Formula; Space group; Functional; Result
GaTi₃; #139; r2SCAN; "unscreened plasma energy of free electrons 2.49 eV; lowest plasmon 16.55 eV; sunlight absorbed by an opaque piece 42 %; daylight through a 10 nm film 18 %; mean interband ε2 from 800 to 2500 nm 39"
Ga₃NiSr₂Zn₄; #115; r2SCAN; "unscreened plasma energy of free electrons 4.76 eV; least unscreened plasma energy over polarisations 3.38 eV; lowest plasmon 12.10 eV; plasmonic quality −ε1/ε2 at 633 nm 0.25; sunlight absorbed by an opaque piece 35 %; daylight through a 10 nm film 26 %"
Ru4RhAl5; P4/mmm; r2SCAN; "unscreened plasma energy of free electrons 6.61 eV; least unscreened plasma energy over polarisations 5.66 eV; lowest plasmon 23.16 eV; plasmonic quality −ε1/ε2 at 633 nm 0.50; sunlight absorbed by an opaque piece 35 %; daylight through a 10 nm film 53 %"
Heusler Co₂GaMn; #225; r2SCAN; "unscreened plasma energy of free electrons 3.27 eV; lowest plasmon 16.21 eV; sunlight absorbed by an opaque piece 47 %; daylight through a 10 nm film 20 %; mean interband ε2 from 800 to 2500 nm 27"
AsBaPd; #187; r2SCAN+rVV10; "unscreened plasma energy of free electrons 4.33 eV; least unscreened plasma energy over polarisations 1.25 eV; lowest plasmon 1.68 eV; interband onset 0.44 eV; width of clear window above plasmon 0.00 eV; sunlight absorbed by an opaque piece 50 %"
Au₃Ba₄Cu; #25; r2SCAN; "unscreened plasma energy of free electrons 3.64 eV; least unscreened plasma energy over polarisations 2.67 eV; lowest plasmon 7.12 eV; plasmonic quality −ε1/ε2 at 633 nm 0.64; sunlight absorbed by an opaque piece 46 %; daylight through a 10 nm film 53 %"
HfSb₅Sc₄; #71; r2SCAN+rVV10; "unscreened plasma energy of free electrons 3.14 eV; least unscreened plasma energy over polarisations 2.62 eV; lowest plasmon 16.22 eV; sunlight absorbed by an opaque piece 56 %; daylight through a 10 nm film 28 %; width of hyperbolic range 0.00 eV"
B₅Ni₁₂Si; #71; r2SCAN; "unscreened plasma energy of free electrons 2.83 eV; least unscreened plasma energy over polarisations 2.64 eV; lowest plasmon 21.60 eV; plasmonic quality −ε1/ε2 at 633 nm 0.32; sunlight absorbed by an opaque piece 36 %; daylight through a 10 nm film 24 %"
FeLa₂N₂; #139; r2SCAN; "unscreened plasma energy of free electrons 2.93 eV; least unscreened plasma energy over polarisations 2.59 eV; lowest plasmon 12.28 eV; sunlight absorbed by an opaque piece 64 %; daylight through a 10 nm film 53 %; width of hyperbolic range 0.00 eV"
MoSc₂; #129; r2SCAN; "unscreened plasma energy of free electrons 2.79 eV; least unscreened plasma energy over polarisations 1.92 eV; lowest plasmon 11.60 eV; plasmonic quality −ε1/ε2 at 633 nm 0.00; sunlight absorbed by an opaque piece 42 %; daylight through a 10 nm film 26 %"
C₃InTa₄; #194; r2SCAN; "unscreened plasma energy of free electrons 3.41 eV; least unscreened plasma energy over polarisations 2.36 eV; lowest plasmon 21.56 eV; sunlight absorbed by an opaque piece 45 %; daylight through a 10 nm film 13 %; width of hyperbolic range 0.00 eV"
VWMo4; Cmmm; r2SCAN; "unscreened plasma energy of free electrons 7.23 eV; least unscreened plasma energy over polarisations 7.05 eV; lowest plasmon 11.07 eV; plasmonic quality −ε1/ε2 at 633 nm 0.01; sunlight absorbed by an opaque piece 35 %; daylight through a 10 nm film 16 %"
Ba₂Pd₄PtSb₃; #115; r2SCAN; "unscreened plasma energy of free electrons 3.96 eV; least unscreened plasma energy over polarisations 2.64 eV; lowest plasmon 11.92 eV; plasmonic quality −ε1/ε2 at 633 nm 0.11; sunlight absorbed by an opaque piece 46 %; daylight through a 10 nm film 40 %"
HfZrRh6; P4/mmm; r2SCAN; "unscreened plasma energy of free electrons 5.78 eV; lowest plasmon 10.19 eV; plasmonic quality −ε1/ε2 at 633 nm 0.59; sunlight absorbed by an opaque piece 36 %; daylight through a 10 nm film 30 %; width of hyperbolic range 0.00 eV"
Ir₂SeTe₃Y₆; #12; r2SCAN+rVV10; "unscreened plasma energy of free electrons 1.62 eV; least unscreened plasma energy over polarisations 1.34 eV; lowest plasmon 14.72 eV; sunlight absorbed by an opaque piece 61 %; daylight through a 10 nm film 48 %; width of hyperbolic range 0.00 eV"
In₇Ir₃; #229; r2SCAN; "unscreened plasma energy of free electrons 2.95 eV; lowest plasmon 12.88 eV; sunlight absorbed by an opaque piece 47 %; daylight through a 10 nm film 37 %; mean interband ε2 from 800 to 2500 nm 34"
CuNbP₂; #62; r2SCAN; "unscreened plasma energy of free electrons 3.19 eV; least unscreened plasma energy over polarisations 2.98 eV; lowest plasmon 20.49 eV; sunlight absorbed by an opaque piece 46 %; daylight through a 10 nm film 22 %; width of hyperbolic range 0.00 eV"
As₂Cu₅; #72; r2SCAN; "unscreened plasma energy of free electrons 4.80 eV; least unscreened plasma energy over polarisations 4.65 eV; lowest plasmon 17.37 eV; sunlight absorbed by an opaque piece 45 %; daylight through a 10 nm film 22 %; width of hyperbolic range 0.00 eV"
Ag₄Pd₃; #71; r2SCAN; "unscreened plasma energy of free electrons 6.22 eV; least unscreened plasma energy over polarisations 5.31 eV; plasmonic quality −ε1/ε2 at 633 nm 0.47; sunlight absorbed by an opaque piece 35 %; daylight through a 10 nm film 33 %; width of hyperbolic range 0.00 eV"
Ca₂Cu₃P₄; #72; r2SCAN; "unscreened plasma energy of free electrons 3.34 eV; least unscreened plasma energy over polarisations 3.02 eV; lowest plasmon 16.04 eV; sunlight absorbed by an opaque piece 61 %; daylight through a 10 nm film 36 %; width of hyperbolic range 0.00 eV"
Au₄CaMg; #12; r2SCAN; "unscreened plasma energy of free electrons 5.88 eV; least unscreened plasma energy over polarisations 5.01 eV; lowest plasmon 10.12 eV; plasmonic quality −ε1/ε2 at 633 nm 0.43; sunlight absorbed by an opaque piece 33 %; daylight through a 10 nm film 28 %"
Ca2PtCuAl4; Amm2; r2SCAN; "unscreened plasma energy of free electrons 4.57 eV; least unscreened plasma energy over polarisations 3.94 eV; lowest plasmon 14.37 eV; plasmonic quality −ε1/ε2 at 633 nm 0.10; sunlight absorbed by an opaque piece 40 %; daylight through a 10 nm film 30 %"
CaNiSn₄; #63; r2SCAN; "unscreened plasma energy of free electrons 4.72 eV; least unscreened plasma energy over polarisations 2.73 eV; lowest plasmon 13.68 eV; plasmonic quality −ε1/ε2 at 633 nm 0.29; sunlight absorbed by an opaque piece 33 %; daylight through a 10 nm film 18 %"
Ca7Mg3; C2/m; r2SCAN; "unscreened plasma energy of free electrons 3.31 eV; least unscreened plasma energy over polarisations 2.97 eV; lowest plasmon 9.12 eV; plasmonic quality −ε1/ε2 at 633 nm 1.8; sunlight absorbed by an opaque piece 25 %; daylight through a 10 nm film 58 %"